Calculated properties

With rev-vdW-DF2, we obtain for the band of the torsion of OH bonded to Si (one mode per cell) at the reacting site after the step O-H* + Hf(NEtMe)4 → O-Hf(NEtMe)3* + HNEtMe on OH/H-terminated Si(100)-(2×1) (one of each per dimer, all OH on the same side of the dimer row) (A_cell = 1.2 nm²) (remark: the product may have lower forms) a harm. freq. of 791 cm⁻¹. With RPBE at r²SCAN's lattice, we obtain for a F–vacancy defect pair (F_O–v_Si) in α-quartz SiO2 (charge -3, C1 symmetry, local vibrational mode: the only one found about its light atoms, mainly a stretch of Si-F, in a phonon gap) (remark: its lab check passed, but had no case like this; further local modes may be missing) a harm. freq. of 928 cm⁻¹.